DFT results

According to r²SCAN+rVV10 with HSE06 band edges, the Hg vacancy in stannite Cu2HgSiTe4 has a (0/-) acceptor level above the valence band of 0.02 eV, a (0/-) acceptor level below the conduction band of 0.82 eV, a (-/2-) double acceptor level above the valence band of 0.10 eV and a (-/2-) double acceptor level below the conduction band of 0.75 eV.
According to HSE, interstitial H in PdSO4 (C2/c) has a (+/0) donor level above the valence band of 2.17 eV, a (+/0) donor level below the conduction band of 0.98 eV, a (0/-) acceptor level above the valence band of 2.76 eV and a (0/-) acceptor level below the conduction band of 0.39 eV.